Q: What does ωB97M-V/C-PCM//B3LYP-D4 give for the aqueous cleavage of the Ti-N bond of Ti(OH)3-NHTi(OH)3 (a cluster model of the oxidised surface of a nitride of Ti) by water (3 further explicit waters, in pure water, hydrolysis) (remark: this method missed its lab check; includes the metal's uptake of water; the metal may hold too few waters; forms with a further bridge, which can be much lower, were left out)?
A: The G_rel of the reactant complex (RC) at 25 °C, with the infinitely separated reactants set to zero is -24.6 kJ mol⁻¹, the Gibbs energy of activation Δ‡G from separated reactants (titanium–nitrogen bond cleavage, T = 25 °C) is -9.9 kJ mol⁻¹ and the Gibbs free energy of the product complex relative to the separated reactants at 25 °C is -54.4 kJ mol⁻¹.

Task: estimate the r2SCAN+rVV10//rev-vdW-DF2 result for skutterudite IrP3 (No. 204) (remark: not checked against measurements).
Answer: free energy of formation from the elements (solid Ir + black phosphorus) at 200 °C, harmonic approximation -0.702 eV/atom, free energy of formation from the elements (solid Ir + black phosphorus) at 300 °C, harmonic approximation -0.694 eV/atom and free energy of formation from the elements (solid Ir + black phosphorus) at 400 °C, harmonic approximation -0.687 eV/atom